Calculated properties

With r2SCAN meta-GGA, we obtain for LiCo3Ga4 (Pmmm) a calculated band gap E_g of 0.0 eV.
Calculations on Sc6Se2S (P21/c) with DFT (PBEsol) yield a line resistivity at 8 nm linewidth and 300 K (square cross-section) of 159.3 micro-ohm cm.
With time-dependent r2SCAN, we obtain for Zn5Se4S (R3m) an energy loss at the strongest EEL peak by time-dependent density functional theory of 16.6 eV.
With r2SCAN+rVV10, we obtain for CaCu2Sn2 (C2/m) a current spin polarization P (majority minus minority) of 0.00 %, a root mean square Fermi velocity of 8.02 10⁵ m/s, a smallest unscreened plasma frequency for any polarisation direction of 4.16 eV, a resistivity–mean free path product of 15.1 10⁻¹⁶ Ω m², a ρλ figure of merit along the optimum axis of 12.8 10⁻¹⁶ Ω m² and a ρλ along the worst axis of 20.7 10⁻¹⁶ Ω m².
With HSEsol, we obtain for CaGe3Se4 (R3m) a calculated band gap E_g of 1.0 eV.
Calculations on the ZnIn2GeAs4(110) surface (I-42m) with r2SCAN+rVV10 yield an E_surf of 0.8 J/m2.
Calculations on the Ti3Pt2Zn(11-20) surface (P-3m1) with r2SCAN meta-GGA yield an E_surf of 1.8 J/m2.
With HSE06, with a whole hole, we obtain for Gd3CuO6 (P-1) (element: O, hole: whole) a HSE06 O K-edge energy at the first inflection point of 526.8 eV, a HSE06 position of the first O K-edge XANES peak of 527.11 eV, a first-peak cross-section of the O K-edge XANES (HSE06) of 0.328 Mb and a position of the most intense feature in the oxygen K-edge spectrum with the HSE06 hybrid functional of 537.0 eV.
Calculations on the Sc2AlB6(111) surface (Pbam) with r2SCAN meta-GGA yield an E_surf of 2.6 J/m2.
With r2SCAN meta-GGA, we obtain for YSc3Ni4 (R-3m) a formation energy from the elements of -0.4 eV per atom.
With Meep, on r2SCAN, we obtain for TaNiB (Cmcm) a wire-grid polarizer extinction ratio at 365 nm of 38.9 dB and a 365 nm transmittance as a wire-grid polarizer of 64 %.
Calculations on MnTa2S4 (P-3m1) with r2SCAN+rVV10 yield a formation energy from the elements of -1.2 eV per atom.
Calculations on the hexagonal La2O2S(01-11) surface (P-3m1) with r2SCAN+rVV10 yield an E_surf of 0.8 J/m2.
Calculations on WRe3 (P-6m2) with r2SCAN meta-GGA yield a calculated band gap E_g of 0.0 eV.
Calculations on the Mn2Co3Si(132) surface (Cmmm) with r2SCAN meta-GGA yield an E_surf of 2.3 J/m2.
With Meep, on r2SCAN+U with the gap of HSE06, we obtain for Ca2Mn3O8 (C2/m) (gap: HSE06, wavelength: 331, period: 100, width: 30, height: 150) a wire-grid polarizer extinction ratio at 331 nm of 1.6 dB and a 331 nm transmittance as a wire-grid polarizer of 94 %.